DFT results

dissociative electron capture by gaseous SiOF to give SiF⁻ and atomic oxygen
functional: r2SCAN-D4//ωB97X-D3(BJ)
remark: not checked against measurements
thermodynamic threshold (T = 0 K): 4.87 eV

the gas-phase ion-pair formation e⁻ + RuCl3(NH2) → RuCl2(NH2)⁺ + Cl⁻ + e⁻
functional: PBE0-D3(BJ)//ωB97X-D3(BJ)
remark: not checked against measurements
thermodynamic threshold (T = 0 K): 7.62 eV

gas-phase dissociative ionization e⁻ + GaHMeCl → GaMeCl⁺ + H + 2 e⁻
functional: B2GP-PLYP-D3(BJ)//ωB97X-D3(BJ)
remark: not checked against measurements
thermodynamic threshold (T = 0 K): 10.18 eV

gas-phase EI fragmentation Au(C₂H₄) + e⁻ → [C₂H₄]⁺ + Au + 2e⁻
functional: CCSD(T)//ωB97X-D3(BJ)
remark: not checked against measurements
thermodynamic threshold (T = 0 K): 10.98 eV

gas-phase ion-pair formation e⁻ + CF2=CFCH=CH2 → CH2CHCCF2⁺ + F⁻ + e⁻, parent molecule: 1,1,2-trifluoro-1,3-butadiene
functional: B2GP-PLYP-D3(BJ)//ωB97X-D3(BJ)
remark: not checked against measurements
thermodynamic threshold (T = 0 K): 9.93 eV

the gas-phase dissociative ionization e⁻ + TeOF → TeF + O⁺ + 2 e⁻
functional: B2GP-PLYP-D3(BJ)//ωB97X-D3(BJ)
remark: not checked against measurements
thermodynamic threshold (T = 0 K): 17.50 eV

gas-phase dissociative ionization e⁻ + AlMe(NMe3) → Al(NMe3)⁺ + CH3 + 2 e⁻
functional: PBE0-D3(BJ)//ωB97X-D3(BJ)
remark: not checked against measurements
thermodynamic threshold (T = 0 K): 7.55 eV

the gas-phase dissociative electron attachment e⁻ + Si(O)HMe → Si(O)Me + H⁻
functional: r2SCAN-D4//ωB97X-D3(BJ)
remark: not checked against measurements
thermodynamic threshold (T = 0 K): 2.72 eV